First-principles data

compound; space group; system; theory; remark; static permittivity; experiment
In2Ba3O6; I4/mmm, No. 139; +1% (110) biaxial strain; r2SCAN; -; 23.7; -
tungsten dinitride; P-6m2, No. 187; +1.2% (10-10) biaxial strain; PBEsol; -; 14.0; -
ordered Mg0.5Zn0.5Te; P-4m2, No. 115; -; PBEsol; -; 9.7; -
Ga4InAlP2As4; C222, No. 21; -; PBEsol; doubtful; 14.4; -
TiSi4C5; P3m1, No. 156; -; PBEsol; doubtful; 14.8; -
ordered Ga0.75Al0.25P0.5As0.5; R3m, No. 160; +1% (11-20) biaxial strain; r2SCAN; -; 11.9; -
Gd2S3-type yttrium(III) oxide; -; -; r2SCAN; -; 24.6; Y2O3 (Ia-3): static permittivity 15 (gate dielectric)
AcCsTeSe; R3m, No. 160; -0.5% uniaxial deformation along [11-20]; PBEsol; -; 12.1; -